Computed values

| Crystal | Symmetry | Case | Functional | Remark | Result |
|---|---|---|---|---|---|
| PdAg3 | P63/mmc, No. 194 | - | DFT-PBEsol | - | mean density of states in a window of roughly ±0.2 eV centred on EF 0.294 states/eV per atom |
| W3RuIr2(101) surface | P4/mmm, No. 123 | 8.0 Å thin film | vdW-DF-C09 | - | mean density of states in a window of roughly ±0.2 eV centred on EF 0.928 states/eV per atom |
| Rh3NiGa2(11-20) surface | P-3m1, No. 164 | 4.2 Å thin film | DFT-PBEsol | doubtful | mean density of states in a window of roughly ±0.2 eV centred on EF 1.131 states/eV per atom |
| V3W3Cr2 | - | (010) film, about 8 Å thick ({110} on the underlying tetragonal axes), with Mo for the outermost V | DFT-HSE06 | - | mean density of states in a window of roughly ±0.2 eV centred on EF 0.602 states/eV per atom |
| Hf2FeCu(110) surface | P4/mmm, No. 123 | 6.6 Å thin film | HSE12 | doubtful | mean density of states in a window of roughly ±0.2 eV centred on EF 0.489 states/eV per atom |
| Co4PtAl5 | P4/mmm | (110) surface, 4.0 Å film | DFT-PBEsol | - | mean density of states in a window of roughly ±0.2 eV centred on EF 1.130 states/eV per atom; spin polarisation near the Fermi level -38.73 %; largest on-site spin moment 1.079 μ_B |
| WAs2 | Cmc21 | - | DFT-PBEsol | - | mean density of states in a window of roughly ±0.2 eV centred on EF 0.212 states/eV per atom |
| HfMoAs | P-62m, No. 189 | - | SOGGA | - | mean density of states in a window of roughly ±0.2 eV centred on EF 0.393 states/eV per atom |
| Hf2PdSi2 | C2/m, No. 12 | - | r2SCAN-L | - | mean density of states in a window of roughly ±0.2 eV centred on EF 0.394 states/eV per atom |
| RhCo2(100) surface | P4/nmm, No. 129 | 5.2 Å thin film | AM05 | - | mean density of states in a window of roughly ±0.2 eV centred on EF 1.449 states/eV per atom; spin polarisation near the Fermi level -33.55 %; largest on-site spin moment 1.934 μ_B |
| BaMg2Au(11-20) surface | R3m, No. 160 | 9.6 Å thin film | WC | - | mean density of states in a window of roughly ±0.2 eV centred on EF 0.789 states/eV per atom |
| Sr3AuIn3Ge2(10-10) surface | P-62m, No. 189 | 19.6 Å thin film | DFT-PBEsol | - | mean density of states in a window of roughly ±0.2 eV centred on EF 0.348 states/eV per atom |